First-principles data

amorphous SiO2 slab terminated with OH at an areal density of 4.1 nm⁻², etch step (*O)3SiF + HF(g) + MeOH(g) → (*O)2SiF2 + *OH + CH3OH(g) (HF breaking the Si-O back bond, with MeOH as the proton's relay), cleavage of the 1.63 Å bond of the Si initially coordinated by F at 1.58 Å and O at 1.60, 1.61 and 1.63 Å, cell area 1.45 nm² by HSE06-D3(BJ)//r2SCAN+rVV10 with a ωB97M-V cluster correction (remark: not checked against measurements; one patch of a glass that a learned potential made; one site of one small amorphous model; the reference surface relaxed to a lower form; the surface is metastable, as it has a lower form) => co-adsorption energy of both molecules before reaction (negative if bound) -1.22 eV, reaction energy (from the separated reactants to the separated products) -1.29 eV, reaction energy (from the separated reactants to the adsorbed products, before desorption) -2.00 eV, desorption energy of the gaseous product 0.71 eV
slab of Ge(111) whose top-layer atoms are each capped with one H, etch step (*Ge)SiH2Cl + HF(g) + H2O(g) → *GeH + H2O(g) + SiH2ClF(g) (HF breaking the last Si-Ge back bond, with H2O as the proton's relay), lateral cell size: 1.25 nm² by HSE06-D3(BJ)//r2SCAN+rVV10 with a CCSD(T) cluster correction (remark: not checked against measurements) => co-adsorption energy of both molecules before reaction (negative if bound) -0.67 eV, reaction energy (from the separated reactants to the separated products) -0.88 eV, reaction energy (from the separated reactants to the adsorbed products, before desorption) -1.35 eV, desorption energy of both gaseous products 0.47 eV
(10-10) face of GaN with one F adsorbed on each topmost Ga site and one H on each topmost N site, etch step *GaF + *NH + HF(g) + H2O(g) → *GaF-F + *NH-H + H2O(g) (HF splitting its H-F bond over GaF and NH, with H2O as the proton's relay), lateral cell size: 0.99 nm² by rev-vdW-DF2//r2SCAN+rVV10 (remark: not checked against measurements) => co-adsorption energy of both molecules before reaction (negative if bound) -1.23 eV, reaction energy (from the separated reactants to the separated products) 0.89 eV, reaction energy (from the separated reactants to the adsorbed products, before desorption) 0.21 eV, desorption energy of the gaseous product 0.68 eV
Si0.5Ge0.5(100) in which every dimer has its Si capped by OH and its Ge by H, on alternate sides of the row, etch step (*Ge)(*GeH)(*Si)Si(OH) + HF(g) + HF(g) → (*Ge)(*GeH)(*Si)SiF + HF(g) + H2O(g) (HF replacing OH, with a second HF as the proton's relay), Si site with initial d(Si–O) = 1.66 Å, d(Si–Si) = 2.37 Å, d(Si–Ge) = 2.39, 2.46 Å, 1.22 nm² supercell by ωB97M-V//r2SCAN+rVV10 with a CCSD(T) cluster correction (remark: not checked against measurements; one random arrangement of the alloy) => co-adsorption energy of both molecules before reaction (negative if bound) -0.99 eV, reaction energy (from the separated reactants to the separated products) -0.38 eV, reaction energy (from the separated reactants to the adsorbed products, before desorption) -1.18 eV, desorption energy of both gaseous products 0.80 eV
fluorinated bixbyite In2O3(111), with 10.1 F per nm², etch step *InF3 + *O + HF(g) + H2O(g) → *InF3-F + *O-H + H2O(g) (HF splitting its H-F bond over InF3 and O, with H2O as the proton's relay), at a site with one In that starts bonded to O at 2.09, O at 2.17, O at 2.29, F at 2.11, F at 2.16 and F at 2.24 Å, 1.78 nm² cell by RPBE//r2SCAN+rVV10 (remark: not checked against measurements; the surface has many forms, and lower ones may exist) => co-adsorption energy of both molecules before reaction (negative if bound) -1.04 eV
(10-10) face of beta-Si3N4 carrying 4.5 NH2 and 4.5 NH groups per square nanometer, etch step (*N)3Si(NH2) + HF(g) + NH3(g) → (*N)3SiF + NH3(g) + NH3(g) (HF replacing NH2, with NH3 as the proton's relay), lateral cell size: 1.32 nm² by rev-vdW-DF2//r2SCAN+rVV10 (remark: not checked against measurements; a proton is already shared or passed in the adsorbed state) => co-adsorption energy of both molecules before reaction (negative if bound) -1.42 eV
amorphous Si2N2O surface with 1.7 NH2/nm², 3.4 OH/nm² and 3.4 NH/nm², etch step (*N)(*O)2Si(NH2) + HF(g) + NH3(g) → (*N)(*O)2SiF + NH3(g) + NH3(g) (HF replacing NH2, with NH3 as the proton's relay), cleavage of the 1.71 Å bond of the Si initially coordinated by O at 1.63 and 1.64 Å and N at 1.71 and 1.72 Å, cell area 1.18 nm² by r2SCAN+rVV10 (remark: not checked against measurements; a proton is already shared or passed in the adsorbed state; one patch of a glass that a learned potential made; one site of one small amorphous model; other bonds change too; the surface is metastable, as it has a lower form) => co-adsorption energy of both molecules before reaction (negative if bound) -1.73 eV